Compound & Space group & Functional & Remark & Formation energy referenced to the I$\bar{4}$2d phases of Ti$_{2}$Ni$_{2}$InSb and Zr$_{2}$Ni$_{2}$InSb [meV/atom] \\
\hline
ordered Zr$_{0.5}$Ti$_{1.5}$Ni$_{2}$InSb & #5 & HSEsol & doubtful: it includes the strain energy of another functional's geometry & 14.62 \\